First-principles data

When an O atom (bonded to 2 In and 1 Ga; 2.91 Å from the defect) at interstitial H (charge +1; as a hydroxyl; nearest metals In at 2.6 Å, In at 2.6 Å, Ga at 2.8 Å, Zn at 3.4 Å and In at 3.5 Å) in amorphous InGaZnO4 of low density (4.75 g/cm³) is calculated with HSE06 on r2SCAN geometries (remark: such values missed their lab check; a learned potential made the glass), the ¹⁷O quadrupole coupling C_Q (eQV_zz/h) is 5.46 MHz.